Within HISS, a regular Si-Si bond with added Cl near the interface of SiO2 on Si(001) (model 3) (1.6 Å into the Si from interface 1) (remark: one site in one model; the passivant doesn't stay bonded at the defect; the defect moves or rebonds away from this site; its depth differs with its charge; the same calculation in HSE06 missed its lab check) is found to have an Et − Ev (+1/0), Si of 0.36 eV and an Et − Ev (0/-1), Si of 1.11 eV.
Within HISS, interstitial Si near the interface of Si4O5N2 on Si(001) (1.6 Å into the Si from interface 1, bonded to 1 N + 1 O + 1 Si at charge +2, bonded to 2 Si at charge -1) (remark: one site in one model; one charge is only metastable; the defect moves or rebonds away from this site; the same calculation in HSE06 missed its lab check) is found to have an Et − Ev (+1/0), Si of -0.94 eV.
Within r2SCAN, interstitial Si near the interface of HfO2/SiO2 on Si(001) (2.6 Å into the amorphous SiO2 from interface 1, the upper (001) face of Si against SiO2, bonded to 2 O at charge +2, bonded to 1 O + 2 Si at charge -2) (remark: one site in one model; one charge is only metastable; includes a wider rearrangement of the stack; the defect moves or rebonds away from this site; not converged with the cell's size; the same calculation in HSE06 missed its lab check) is found to have an Et − Ev (-1/-2), Si of 0.98 eV.